First-principles data

Compound & Symmetry & Case & Method & Calculated direct gap Eg,dir [eV] \\
\hline
Te3O4 & Pmmm & 6 GPa & PBE+D3(BJ) & 0.610 \\